Simulation summary

At the DFT (r2SCAN) level, La$_6$Ag$_2$Au (#164) shows an Au 5d electron count per atom (filled states) of 9.6 and an E$_F$-referenced center of mass of the occupied Au 5d partial DOS of -4.69 eV. At the r2SCAN+rVV10 level, TlAg$_2$AlSe$_4$ (#82) shows a Tl 6s electron count per atom (filled states) of 1.3, an occupied Tl 6s band center relative to the valence band maximum of -6.50 eV, a Tl 6p electron count per atom (filled states) of 1.5, an Ag 4d electron count per atom (filled states) of 9.9, an occupied Ag 4d band center relative to the valence band maximum of -3.13 eV and an Al 3p electron count per atom (filled states) of 1.7. According to DFT (r2SCAN), MgIn$_6$Sn$_5$ (#65) has an In 5s electron count per atom (filled states) of 1.4, an E$_F$-referenced center of mass of the occupied In 5s partial DOS of -4.58 eV, an In 5p electron count per atom (filled states) of 1.8, an E$_F$-referenced center of mass of the occupied In 5p partial DOS of -3.85 eV, a Sn 5s electron count per atom (filled states) of 1.6 and an E$_F$-referenced center of mass of the occupied Sn 5s partial DOS of -6.48 eV. At the r2SCAN+rVV10 level, Y$_6$ZnTe$_2$ (#62) shows an Y 4d electron count per atom (filled states) of 2.2, an E$_F$-referenced center of mass of the occupied Y 4d partial DOS of -1.50 eV, a Zn 3d electron count per atom (filled states) of 9.9, an E$_F$-referenced center of mass of the occupied Zn 3d partial DOS of -7.00 eV, a Te 5s electron count per atom (filled states) of 1.6 and an E$_F$-referenced center of mass of the occupied Te 5s partial DOS of -12.45 eV. According to DFT (r2SCAN), HfPd$_8$Ga$_2$ (#12) has a Hf 5d electron count per atom (filled states) of 2.6, an E$_F$-referenced center of mass of the occupied Hf 5d partial DOS of -3.21 eV, a Pd 4d electron count per atom (filled states) of 9.3, an E$_F$-referenced center of mass of the occupied Pd 4d partial DOS of -3.01 eV, a Ga 4s electron count per atom (filled states) of 1.1 and an E$_F$-referenced center of mass of the occupied Ga 4s partial DOS of -7.08 eV. According to r2SCAN+rVV10, Tl3POS3 (P63) has an O 2p electron count per atom (filled states) of 4.9, an occupied O 2p band center relative to the valence band maximum of -3.70 eV, a S 3p electron count per atom (filled states) of 4.5 and an occupied S 3p band center relative to the valence band maximum of -2.08 eV. According to DFT (r2SCAN), TiCoNi$_2$ (#139) has a Ti 3d electron count per atom (filled states) of 3.0, an E$_F$-referenced center of mass of the occupied Ti 3d partial DOS of -2.51 eV, a Co 3d electron count per atom (filled states) of 7.8, an E$_F$-referenced center of mass of the occupied Co 3d partial DOS of -2.45 eV, a Ni 3d electron count per atom (filled states) of 8.8 and an E$_F$-referenced center of mass of the occupied Ni 3d partial DOS of -2.25 eV. According to DFT (r2SCAN), Sc4AgS2 (Cmcm) has a Sc 3d electron count per atom (filled states) of 1.9, an E$_F$-referenced center of mass of the occupied Sc 3d partial DOS of -2.15 eV, an Ag 4d electron count per atom (filled states) of 9.7, an E$_F$-referenced center of mass of the occupied Ag 4d partial DOS of -5.24 eV, a S 3p electron count per atom (filled states) of 4.7 and an E$_F$-referenced center of mass of the occupied S 3p partial DOS of -5.41 eV. According to DFT (r2SCAN), ScNi$_3$Al$_2$ (#191) has a Sc 3d electron count per atom (filled states) of 1.8, an E$_F$-referenced center of mass of the occupied Sc 3d partial DOS of -2.08 eV, a Ni 3d electron count per atom (filled states) of 8.9, an E$_F$-referenced center of mass of the occupied Ni 3d partial DOS of -2.20 eV, an Al 3p electron count per atom (filled states) of 2.5 and an E$_F$-referenced center of mass of the occupied Al 3p partial DOS of -3.66 eV. At the r2SCAN+U level, Ca$_2$Ta$_2$VO$_8$ (#15) shows a Ta 5d electron count per atom (filled states) of 2.4, an occupied Ta 5d band center relative to the valence band maximum of -6.09 eV, a V 3d electron count per atom (filled states) of 3.4, an occupied V 3d band center relative to the valence band maximum of -0.80 eV, an O 2p electron count per atom (filled states) of 5.0 and an occupied O 2p band center relative to the valence band maximum of -4.76 eV. At the DFT (r2SCAN) level, TiPdZn6 (P4/mmm) shows a Ti 3d electron count per atom (filled states) of 3.5, an E$_F$-referenced center of mass of the occupied Ti 3d partial DOS of -1.46 eV, a Pd 4d electron count per atom (filled states) of 9.6, an E$_F$-referenced center of mass of the occupied Pd 4d partial DOS of -3.70 eV, a Zn 3d electron count per atom (filled states) of 10 and an E$_F$-referenced center of mass of the occupied Zn 3d partial DOS of -7.71 eV. According to DFT (r2SCAN), NaLaSiO$_4$ (#62) has an O 2p electron count per atom (filled states) of 5.0 and an occupied O 2p band center relative to the valence band maximum of -1.97 eV. At the r2SCAN+rVV10 level, Fr8Br4Cl3 (C2/m) shows a Br 4p electron count per atom (filled states) of 5.8, an E$_F$-referenced center of mass of the occupied Br 4p partial DOS of -4.44 eV, a Cl 3p electron count per atom (filled states) of 5.8 and an E$_F$-referenced center of mass of the occupied Cl 3p partial DOS of -4.65 eV. According to DFT (r2SCAN), Sc2Ni5GaB2 (P4/mbm) has a Ga 4p electron count per atom (filled states) of 2.6, an E$_F$-referenced center of mass of the occupied Ga 4p partial DOS of -3.67 eV, a B 2p electron count per atom (filled states) of 2.8 and an E$_F$-referenced center of mass of the occupied B 2p partial DOS of -4.42 eV. According to DFT (r2SCAN), TiAl$_3$C$_3$ (#194) has a Ti 3d electron count per atom (filled states) of 2.7, an E$_F$-referenced center of mass of the occupied Ti 3d partial DOS of -3.35 eV, an Al 3p electron count per atom (filled states) of 1.6, a C 2p electron count per atom (filled states) of 3.8 and an E$_F$-referenced center of mass of the occupied C 2p partial DOS of -4.33 eV. According to DFT (r2SCAN), Ba$_2$GaSn$_2$ (#12) has a Sn 5s electron count per atom (filled states) of 1.6, an E$_F$-referenced center of mass of the occupied Sn 5s partial DOS of -7.06 eV, a Sn 5p electron count per atom (filled states) of 3.4 and an E$_F$-referenced center of mass of the occupied Sn 5p partial DOS of -1.95 eV. According to DFT (r2SCAN), La$_3$Mg$_3$Pd$_2$Pt (#189) has a La 5d electron count per atom (filled states) of 2.4, an E$_F$-referenced center of mass of the occupied La 5d partial DOS of -2.03 eV, a La 4f electron count per atom (filled states) of 0.2, an E$_F$-referenced center of mass of the occupied La 4f partial DOS of -1.89 eV, a Pd 4d electron count per atom (filled states) of 9.3 and an E$_F$-referenced center of mass of the occupied Pd 4d partial DOS of -3.37 eV. According to r2SCAN+rVV10, C$_{13}$H$_8$ClCuN$_5$O (#11) has a N 2p electron count per atom (filled states) of 3.6, an occupied N 2p band center relative to the valence band maximum of -4.43 eV, a H 1s electron count per atom (filled states) of 0.7, an occupied H 1s band center relative to the valence band maximum of -6.08 eV, a Cl 3p electron count per atom (filled states) of 5.6 and an occupied Cl 3p band center relative to the valence band maximum of -2.21 eV. At the DFT (r2SCAN) level, Pt2DyGe2 (I4/mmm) shows a Dy 5d electron count per atom (filled states) of 2.0, an E$_F$-referenced center of mass of the occupied Dy 5d partial DOS of -2.89 eV, a Pt 5d electron count per atom (filled states) of 9.0, an E$_F$-referenced center of mass of the occupied Pt 5d partial DOS of -3.92 eV, a Ge 4s electron count per atom (filled states) of 1.3 and an E$_F$-referenced center of mass of the occupied Ge 4s partial DOS of -9.87 eV. At the DFT (r2SCAN) level, Ca$_5$AuZn$_2$ (#140) shows an Au 5d electron count per atom (filled states) of 9.9, an E$_F$-referenced center of mass of the occupied Au 5d partial DOS of -4.59 eV, a Zn 3d electron count per atom (filled states) of 10 and an E$_F$-referenced center of mass of the occupied Zn 3d partial DOS of -7.38 eV. At the DFT (r2SCAN) level, Sc$_9$MgHf$_2$ (#123) shows a Sc 3d electron count per atom (filled states) of 1.9, an E$_F$-referenced center of mass of the occupied Sc 3d partial DOS of -0.92 eV, a Hf 5d electron count per atom (filled states) of 3.3 and an E$_F$-referenced center of mass of the occupied Hf 5d partial DOS of -0.94 eV. At the DFT (r2SCAN) level, Ni12PtGa3 (P4/mmm) shows a Ga 4p electron count per atom (filled states) of 2.6 and an E$_F$-referenced center of mass of the occupied Ga 4p partial DOS of -4.39 eV. At the r2SCAN+U level, CaBiPuO$_6$ (#163) shows a Pu 5f electron count per atom (filled states) of 4.7, an occupied Pu 5f band center relative to the valence band maximum of -1.80 eV, an O 2p electron count per atom (filled states) of 4.7 and an occupied O 2p band center relative to the valence band maximum of -2.07 eV. At the DFT (r2SCAN) level, Cs$_8$ZrMo$_6$O$_{24}$ (#12) shows a Cs 5p electron count per atom (filled states) of 5.9, an occupied Cs 5p band center relative to the valence band maximum of -5.80 eV, a Zr 4d electron count per atom (filled states) of 1.7, an occupied Zr 4d band center relative to the valence band maximum of -3.04 eV, a Mo 4d electron count per atom (filled states) of 3.5 and an occupied Mo 4d band center relative to the valence band maximum of -3.15 eV. According to DFT (r2SCAN), ScGaAl$_2$O$_6$ (#15) has an Al 3p electron count per atom (filled states) of 0.7, an occupied Al 3p band center relative to the valence band maximum of -3.50 eV, an O 2p electron count per atom (filled states) of 5.1 and an occupied O 2p band center relative to the valence band maximum of -2.46 eV. At the DFT (r2SCAN) level, Ti$_2$NiPdCu$_2$In$_2$ (#115) shows a Ti 3d electron count per atom (filled states) of 2.9, an E$_F$-referenced center of mass of the occupied Ti 3d partial DOS of -1.87 eV, a Ni 3d electron count per atom (filled states) of 8.9, an E$_F$-referenced center of mass of the occupied Ni 3d partial DOS of -1.94 eV, a Pd 4d electron count per atom (filled states) of 9.3 and an E$_F$-referenced center of mass of the occupied Pd 4d partial DOS of -3.69 eV. At the DFT (r2SCAN) level, CuAu$_3$In (#59) shows an In 5p electron count per atom (filled states) of 2.2 and an E$_F$-referenced center of mass of the occupied In 5p partial DOS of -3.82 eV. At the DFT (r2SCAN) level, Cr$_2$ZnC (#194) shows a Cr 3d electron count per atom (filled states) of 5.2, an E$_F$-referenced center of mass of the occupied Cr 3d partial DOS of -2.53 eV, a Zn 3d electron count per atom (filled states) of 10, an E$_F$-referenced center of mass of the occupied Zn 3d partial DOS of -7.24 eV, a C 2p electron count per atom (filled states) of 3.3 and an E$_F$-referenced center of mass of the occupied C 2p partial DOS of -4.92 eV. According to DFT (r2SCAN), Ca$_3$Pd$_8$Zn (#160) has a Pd 4d electron count per atom (filled states) of 9.5, an E$_F$-referenced center of mass of the occupied Pd 4d partial DOS of -2.70 eV, a Zn 3d electron count per atom (filled states) of 10 and an E$_F$-referenced center of mass of the occupied Zn 3d partial DOS of -7.10 eV. At the r2SCAN+rVV10 level, ScAgBi$_2$ (#129) shows a Bi 6p electron count per atom (filled states) of 3.6 and an E$_F$-referenced center of mass of the occupied Bi 6p partial DOS of -3.09 eV. According to r2SCAN+U, PbCoHBP$_2$O$_9$ (#2) has a Pb 6s electron count per atom (filled states) of 1.9, an occupied Pb 6s band center relative to the valence band maximum of -5.57 eV, a Pb 6p electron count per atom (filled states) of 0.8, an occupied Pb 6p band center relative to the valence band maximum of -4.03 eV, a Co 3d electron count per atom (filled states) of 7.2 and an occupied Co 3d band center relative to the valence band maximum of -2.18 eV. At the r2SCAN+rVV10 level, C$_{12}$H$_{17}$N$_3$O$_7$ (#2) shows a C 2p electron count per atom (filled states) of 2.5, an occupied C 2p band center relative to the valence band maximum of -5.56 eV, a H 1s electron count per atom (filled states) of 0.5, an occupied H 1s band center relative to the valence band maximum of -6.69 eV, an O 2p electron count per atom (filled states) of 4.7 and an occupied O 2p band center relative to the valence band maximum of -4.69 eV.